Task: estimate the vdW-DF2 result for tetragonal Cd<sub>2</sub>Hg<sub>2</sub>SeTe<sub>3</sub> (No. 115).
Answer: elastic constant C33 36.53 GPa, elastic constant C44 14.50 GPa and Poisson's ratio (Hill average) 0.347

Q: What does PBEsol give for tetragonal Y<sub>3</sub>Zn<sub>2</sub>Ga (No. 123)?
A: The elastic constant C33 is 100.6 GPa, the elastic constant C44 is 55.97 GPa, the Poisson's ratio (Hill average) is 0.264, the longitudinal speed of sound in a polycrystal is 4.519 km/s, the transverse speed of sound in a polycrystal is 2.558 km/s and the elastic Debye temperature is 302.8 K.